{"compound": "NaBaPd", "space_group": "Pnma", "system": "(101) surface", "method": "DFT (r2SCAN)", "surface energy [J/m²]": 0.43}
{"compound": "Ti2GeSi3", "space_group": "Amm2, no. 38", "system": "(001) face", "method": "DFT (r2SCAN)", "remark": "on the Si side of (001), next to Si and Ti", "energy of H2's fragments side by side in r2SCAN [eV]": 0.42}
{"compound": "As2Te2S", "space_group": "R-3m, no. 166", "method": "r²SCAN+rVV10", "magnetic moment [μB per atom]": 0.00}
{"compound": "ThRuZnH2 (thorium ruthenium zinc hydride)", "space_group": "P63/mmc, no. 194", "method": "DFT-PBEsol", "density [g/cm³]": 10.25, "states at Fermi level [per eV per atom]": 0.58}
{"compound": "Li18Cd11Sn9SbHS39", "space_group": "P1, no. 1", "method": "DFT (r2SCAN)", "shear modulus [GPa]": 15, "Young's modulus [GPa]": 40}
{"compound": "Na3Ba4AgTe4F4", "space_group": "P-42m, no. 111", "system": "K substituting for Ba", "method": "a hydrogen-like model (on r²SCAN+rVV10's band mass)", "remark": "a hydrogen-like estimate", "dopant acceptor level above the valence-band top [eV]": 0.13, "defect's deepest level, from the nearer band edge [eV]": 0.13}
{"compound": "Lu2PtSi3 (lutetium platinum silicide)", "space_group": "P6/mmm, no. 191", "method": "DFT (r2SCAN)", "magnetic moment [μB per atom]": 0.00}
{"compound": "Rb-Co-Ga compound Rb2Co3Ga13", "space_group": "Amm2, no. 38", "method": "r²SCAN+rVV10", "volume [Å³ per atom]": 19.3}
{"compound": "Zr-Au-In compound ZrAuIn", "space_group": "F-43m, no. 216", "system": "neutral In-site vacancy, In-rich", "method": "DFT (LDA)", "formation energy [eV]": 4.04}
{"compound": "Sr4SnSe2S3", "space_group": "Imm2, no. 44", "method": "DFT (r2SCAN)", "bulk modulus [GPa]": 47}
{"compound": "Li6Cu7", "space_group": "R-3m", "method": "DFT (r2SCAN)", "magnetic moment [μB per atom]": 0.00}
{"compound": "Sr2TaO4 (strontium tantalum oxide)", "space_group": "I4/mmm, no. 139", "system": "neutral O-site vacancy", "method": "DFT (r2SCAN)", "change of the net moment by a vacancy [μB]": 1.61}